First-principles data

Q: What does LAK on r2SCAN geometries give for an O atom (bonded to 1 In, 1 Ga and 2 Zn; 3.08 Å from the defect) at interstitial H (charge -1; as a hydroxyl; nearest metals Zn at 2.3 Å, Zn at 2.5 Å, In at 2.5 Å, In at 2.8 Å and Ga at 3.0 Å) in amorphous In-Ga-Zn oxide (In:Ga:Zn = 3:1:1) (remark: such values missed their lab check; a learned potential made the glass; metals trap two of the electrons, and in HSE06 such forms are almost never as stable as charge +1; includes a lasting rearrangement of the glass)?
A: The ¹⁷O NMR quadrupolar coupling parameter C_Q is -1.58 MHz.

Q: What does r2SCAN+rVV10 give for the (0001) face of β-Si3N4 (6.0 NH2 + 6.0 NH per nm²) after adsorption of 4.0 HCl per nm² (cell area 1.50 nm²)?
A: The HOMO level of the slab's upper half relative to vacuum is -6.23 eV and the LUMO level of the upper half of the slab relative to vacuum is -1.12 eV.

Task: estimate the r2SCAN on r2SCAN+rVV10 geometries result for substitutional Ta_Hf defect at the (100) 180° domain wall of Pca2_1 Hf0.5Zr0.5O2 (with the tetragonal pattern reversed and the polar layers in register, cations ordered in planes that alternate along c, charge +1, defect at (0, 0, 0) of the non-polar parent's cell, one defect per 51 Å² of wall) (remark: not checked against measurements; uncorrected for its images' field, which can attract the wall).
Answer: E_b to the domain wall (positive if attractive) 0.082 eV and energy difference between the two domains (absolute value) 0.004 eV

Task: estimate the PBEsol result for the band of the bend of OH bonded to two Al (mixed with the bend of OH bonded to two Al and Hf; the 2nd highest in wavenumber of 3 such; one mode per cell) at the reacting site after the step O-H* + Hf(OMe)4 → O-Hf(OMe)3* + MeOH on hydroxylated α-Al2O3(0001) surface with 15.3 bridging OH groups per nm² (simulation cell of 1.4 nm²) (remark: such values missed their lab check in r2SCAN+rVV10; the product may have lower forms).
Answer: vibrational frequency in the harmonic approximation 1063 1/cm

Task: estimate the ωB97M(2)//PBE0-D3(BJ) result for the gas-phase reaction Hf(MeCp)(OiPr)3 → Hf(MeCp)(OH)(OiPr)2 + propene (remark: not checked against measurements).
Answer: single-step enthalpy barrier at 298 K 260.6 kJ/mol

Task: estimate the DD-PBE0 result for self-trapped holes (a peroxide at charge +2) in amorphous In-Ga oxide (In:Ga = 1:2) (on atoms within a few Å of an O site at the top of the valence band, originally bonded to Ga at 1.81 Å, Ga at 1.86 Å) (remark: a learned potential made the glass; not checked against measurements, and a related check on crystals missed; one site in one model).
Answer: (+2/0) level's depth below the conduction band minimum 2.29 eV and (+2/0) level relative to the valence band maximum 1.55 eV

Task: estimate the rev-vdW-DF2 result for H loss from SiH2N(C(CH3)(NCH(CH3)2))(CH(CH3)2)* to give SiHN(C(CH3)(NCH(CH3)2))(CH(CH3)2)* + H* on CoSi2(110) (Co/Si-terminated).
Answer: breaking Si-H bond distance at the TS 2.19 Å, ν_imag of the transition state (magnitude, slab frozen) 454 1/cm, transition-state net Bader charge of the adsorbate -0.28 e and ΔZPE‡ (forward) -0.12 eV

Q: What does PBEsol ΔSCF on HSE06 geometries give for the mean line of the regular N atoms inside the amorphous Si3N4 in a stack of Si3N4/Al0.25Ga0.75N system (polar Al0.25Ga0.75N orientations) (remark: one small model of the interface; includes this model's interface dipole)?
A: The N 1s CEBE relative to E_v of Al0.25Ga0.75N, calibrated using a single measured line is 396.05 eV.

Q: What does HSE06 on r2SCAN geometries give for the nearest metal to an H on metal at an O vacancy holding one H (charge -1; with two electrons trapped on metals) in low-density amorphous structure of InGaZnO4 at 4.75 grams per cubic centimetre (remark: such values missed their lab check; a learned potential made the glass; most sites may ionize in a larger cell; some sites include a lasting rearrangement of the glass; most sites are probably less stable than at charge +1)?
A: The absolute ⁷¹Ga C_Q (mean of 16 sites where that metal is Ga) is 17.5 MHz, the minimum absolute ⁷¹Ga quadrupolar coupling constant C_Q among 16 sites where that atom is Ga is 8.1 MHz, the max abs(C_Q) of ⁷¹Ga for 16 sites with Ga as that atom is 31.3 MHz and the ⁷¹Ga NMR C_Q magnitude spread (1σ, 16 sites where that atom is Ga) is 7.5 MHz.

Q: What does optB88-vdW//rev-vdW-DF2 give for CH3O on the Mo/Si-terminated (110) surface of tetragonal MoSi2 (remark: the same calculation in rev-vdW-DF2 missed its lab check)?
A: The formation energy referenced to gas-phase CH4, H2O and H2 is 0.09 eV.

Task: estimate the transition-state theory on optB88-vdW//r2SCAN+rVV10 result for the reaction SiCl4 → SiCl3* + Cl* (opening one of the surface's Si-Si bonds) on silicon (100) surface, 2×1 dimer reconstruction, with one hydrogen atom on each dimer atom (cell footprint 1.18 nm², gas pressure set to 10 Pa) (remark: r2SCAN+rVV10 missed its lab check on sticking probabilities; other bonds change too; with estimated vibrations).
Answer: log₁₀ of the net reaction rate per surface site (s⁻¹) at 150 °C, side reactions ignored -19.3, log₁₀ of the net reaction rate per surface site (s⁻¹) at 250 °C, side reactions ignored -15.5, log₁₀ of the net reaction rate per surface site (s⁻¹) at 350 °C, side reactions ignored -13.0 and log₁₀ of the net reaction rate per surface site (s⁻¹) at 450 °C, side reactions ignored -11.1

Q: What does r²SCAN give for a vacant C site in 4H-SiC (4H polytype, charge 0, on the C site with 4 Si at 1.89 Å, atom: C with 4 Si at 1.89 to 1.98 Å, 3.0 Å from the defect) (remark: the vacancy's electrons may be shared out unevenly)?
A: The C Bader charge q (ground state) is -2.64 e and the Bader charge difference Δq of C (defective minus pristine crystal) is 0.09 e.